The Y-B pair (Y_Al–B_Al) in wurtzite AlN (space group No. 186) (charge +1, spin 1/2, about Cs symmetry, nucleus: Al with 4 N at 1.85 to 1.91 Å, 1.91 Å from the atom with the most spin, mean of 2 alike) was studied in DFT-HSE06 (remark: the isotropic part lacks core polarization), where its isotropic ²⁷Al hyperfine coupling a equals -25.7 MHz and its axial ²⁷Al hyperfine coupling b (A∥ = a + 2b) equals 1.47 MHz.
Within PBEsol on HSE06 geometries, interstitial Ru in α-Al2O3 (space group R-3c) (charge +3, spin 1/2, about C1 symmetry, nucleus: Al with 6 O at 1.85 to 1.99 Å, 3.37 Å from the atom with the most spin, the lower in isotropic coupling's size of 2 such) (remark: the isotropic part lacks core polarization) is found to have an isotropic ²⁷Al hyperfine coupling a of 8.75 MHz and an axial ²⁷Al hyperfine coupling b (A∥ = a + 2b) of 1.34 MHz.